DFT results

When threefold-coordinated Si atom bonded to two Si and one O, close to the interface of HfO2/SiO2 on Si(001) (0.6 Å into the Si from interface 1, the upper (001) face of Si against SiO2, total charge 0, reaction: Si-H + HCl → Si-Cl + H2) is calculated with HISS (remark: one path at one site in one model; not checked against measurements), the energy of the initial state with respect to a lone neutral passivated site and a free HCl molecule is -0.56 eV, the relative energy of the transition structure (zero: neutral passivated defect alone + gaseous HCl) is 2.12 eV and the reaction energy ΔE_r with non-interacting reactants and non-interacting products is -0.31 eV.